Simulation summary

Compound & Symmetry & System & Theory & Remark & r2SCAN dissociative adsorption energy of H2 (adjacent fragments) [eV] \\
\hline
VMnSn2Sb2 & No. 22 & (010) face & r2SCAN & on the Sn side of (010), next to Mn and V & -0.36 \\